Simulation summary

| Formula | Space group | Theory | Maximum polar LO phonon wavenumber [cm^-1] |
|---|---|---|---|
| YSiBO5 | P31 | r²SCAN | 1170 |
| AlAgSeS | I2₁2₁2₁ | r²SCAN | 468 |
| MgZrNi2Bi2 | I-42d | r²SCAN | 242 |
| Ga₂ZnTe₂Se₂ | C2 | r²SCAN and r²SCAN+rVV10 | 252 |
| Ti2V2O7 | P1 | r²SCAN+U and HSE06 | 864 |
| VCsP₂S₇ | C2 | r²SCAN and HSE06 | 625 |
| CsClO4 | Pnma | r²SCAN | 1184 |
| YInTeS | R3m | r²SCAN and r²SCAN+rVV10 | 283 |
| AlGaSe₃ | Cmc2₁ | r²SCAN and r²SCAN+rVV10 | 352 |
| CrSi₂ | Fddd | r²SCAN | 517 |
| TiZn₂F₈ | C2/m | r²SCAN | 704 |
| Ti₂BaO₅ | C2 | r²SCAN | 888 |